DFT results

Calculations on a surface Co atom (bonded to 9 Co, and to 2 F of the adsorbate; 0.1 Å above the adsorbate-free surface's top heavy atom) beside reacted XeF2 (split into Xe (with no bond to the surface) and 2 × F (on Co)) on clean Co(0001) (adsorbed at an areal density of 1.19/nm²) with r²SCAN+rVV10 (remark: other products may be lower) yield a minimum bond distance r_min(Co–Co) of 2.44 Å, a largest bond length d(Co–Co) of 2.60 Å and a Co–F bond length to the adsorbate of 2.06 Å.